Compound & Symmetry & Case & Method & Remark & Result & observed \\
\hline
CuPt-ordered AlInP$_{2}$ & R3m, #160 & (11-20) surface, 8.0 Å film & PBEsol & - & ionization potential 5.55 eV & - \\
trigonal Nb$_{2}$SSe$_{3}$ & P3m1, #156 & neutral Nb vacancy defect (next to 6 Se), 24-atom cell & r2SCAN+D3(BJ) & - & mean outward relaxation of the nearest neighbours around the defect 0.024 Å; largest displacement magnitude among host-lattice atoms 0.081 Å & - \\
L12 Al$_{3}$Sc & Pm-3m, #221 & Ti at the Sc position, 25% Ti & r2SCAN & - & lattice constant a 4.051 Å; average distance from the dopant site to its 12 nearest neighbors 2.838 Å; volume change per atom -2.579 % & - \\
orthorhombic GeO$_{8}$SiSn$_{2}$ & Cmm2, #35 & (100) surface, 9.6 Å film & PBE & - & calculated direct band gap 1.035 eV & - \\
trigonal CSi$_{5}$ & P3m1, #156 & (11-20) surface, 3.6 Å film & PBE & - & average nearest-neighbour interatomic distance 2.045 Å; height difference between the highest and lowest nuclei in the film 2.645 Å; minimum interatomic distance 1.800 Å & - \\
Si3CGe2 & I-4m2 & (100) surface, 9.1 Å film & PBE & - & electron work function 4.71 eV & - \\
α-LiAlO2 & R-3m & (11-20) surface, 5.6 Å film & PBE0@PBE & - & CBM depth below vacuum 1.74 eV & - \\
AlF$_{7}$Na$_{2}$Ni weberite & - & neutral Li interstitial, 44-atom cell & PBEsol & - & calculated widest gap in the density of states around E$_{F}$ 1.296 eV; calculated energy of the lowest unoccupied state relative to the highest occupied state 0.000 eV & - \\
hexagonal Br$_{5}$Mg$_{4}$P & P-62m, #189 & (10-10) surface, 20.4 Å film & r2SCAN & - & CBM depth below vacuum 2.94 eV & - \\
alpha-SeSn & Pnma, #62 & sheet, 2 layers & rev-vdW-DF2 & - & average nearest-neighbour interatomic distance 2.746 Å; separation of the outermost nuclei along the surface normal 8.743 Å; mean layer spacing 5.816 Å & - \\
MgZnSiO4 & Imma & neutral Zn vacancy, 28-atom cell & r2SCAN & - & cell spin magnetic moment 2 μ_B; highest spin moment of any atom 0.202 μ_B & - \\
LaRu2Si2 & I4/mmm & - & PET-MAD-S 1.6 (machine-learned potential) & - & mean atomic volume 18.0 Å3/atom & - \\
zinc blende AlSb & - & (110) surface, 4.4 Å film & optB86b-vdW & doubtful: it includes the strain energy of another functional's geometry & surface energy 0.62 J m⁻² & - \\
GeSSe & P2/m & sheet, 2 layers & PBE+D3(BJ) & - & cleavage energy E$_{cl}$ 0.37 J m⁻² & - \\
rhombohedral BrCl$_{4}$Na$_{5}$ & R-3m, #166 & (11-20) surface, 8.0 Å film & PET-OMat-S (machine-learned potential) & - & surface energy 0.29 J m⁻² & - \\
Ag & - & (001) film, about 10 Å thick, with Cu for the outermost Ag & PBE & - & calculated energy band gap 0.00 eV & - \\
hexagonal Fe$_{4}$HfZr & P-6m2, #187 & - & PET-OMat-S (machine-learned potential) & - & VRH shear modulus G 61.15 GPa; Young's modulus (Voigt–Reuss–Hill average) 153.8 GPa; C11 184.9 GPa; C12 57.39 GPa; C13 64.09 GPa; C33 213.7 GPa & - \\
Ag2S & Cmcm & (010) surface, 3.5 Å film & PBE & - & calculated energy band gap 2.46 eV & bulk Ag2S (P21/c): band gap = 1.0 eV (300 K) \\
rhombohedral BiTe$_{2}$Tl & R-3m, #166 & (11-20) surface, 9.0 Å film & HSE06@PBE & - & calculated direct band gap 1.324 eV & - \\
trigonal Hf$_{2}$S$_{3}$Se & P3m1, #156 & Cl at the S position (site 3 of 3), 1 in 12 & rev-vdW-DF2 & doubtful & cell spin magnetic moment 0.322 μ_B; highest spin moment of any atom 0.052 μ_B & - \\
WSiC2 & P63mc & neutral Si-on-C antisite (4-fold site), 32-atom cell & PBEsol & - & mean outward relaxation of the nearest neighbours around the defect 0.356 Å; largest displacement magnitude among host-lattice atoms 0.741 Å & - \\
Hf$_{2}$Se$_{6}$Zr & - & sheet & RPBE & - & CBM depth below vacuum 4.89 eV & - \\
rhombohedral OsPt$_{4}$ & R-3m, #166 & (10-11) surface, 9.5 Å film & PBEsol & - & surface energy 2.38 J m⁻² & - \\
InGaPSb & P3m1 & - & PBEsol & - & mean atomic volume 26.9 Å3/atom & - \\
B2AsSb & P3m1 & - & SevenNet-l3i5 (machine-learned potential) & - & maximum zone-centre phonon frequency ω$_{max}$ of the modelled cell 697.7 cm⁻¹ & - \\
trigonal HfO$_{4}$Ti & P321, #150 & - & PBEsol & - & relative permittivity ε$_{r}$ (electronic contribution, averaged over directions) 2.789; n$_{avg}$ (long-wavelength limit, mean over directions) 1.670; linear birefringence (e-ray index minus o-ray index) -0.004 & HfO4Ti (orthorhombic, Pbcn): refractive index = 2.2 (film, at 550 nm, annealed, XPS Hf:Ti 0.38:0.62) \\
B2NP & P3m1 & neutral N-on-P antisite, 36-atom cell, from the pure elements & PBEsol & - & formation energy E$_{f}$ -1.89 eV & - \\
rhombohedral NbSSe & R3m, #160 & - & vdW-DF-cx & - & DOS within ~0.2 eV of E$_{F}$ 0.910 states/eV per atom; mean magnitude of the group velocity on the Fermi surface 2.261 10⁵ m/s & - \\
Be2Zn6S6TeSe & Pm & Bi substituting for S (site 4 of 6), 1 in 12 & PBE & doubtful: it includes the strain energy of another functional's geometry & energy of substitution 3.44 eV & - \\
LiNiP & P4/nmm & (100) surface, 9.3 Å film & PBE & - & average nearest-neighbour interatomic distance 2.335 Å; height difference between the highest and lowest nuclei in the film 7.675 Å; minimum interatomic distance 2.141 Å & - \\
orthorhombic Ge$_{3}$Ni$_{3}$TaTi$_{2}$ & Amm2, #38 & - & PET-OMat-S (machine-learned potential) & - & θ$_{D}$ from the mean sound velocity 383.7 K & - \\
rhombohedral AlGaO$_{3}$ & R3c, #161 & (11-20) surface, 4.9 Å film & PBEsol & - & ionization potential 6.84 eV & - \\